First-principles data

[VF(H₂O)₅]⁺(aq), octahedral, quartet by B3LYP-D4/C-PCM with no outer waters → length of the V–F bond 2.000 Å, shortest V–O(aqua) bond length 2.178 Å, longest V–O(aqua) distance 2.191 Å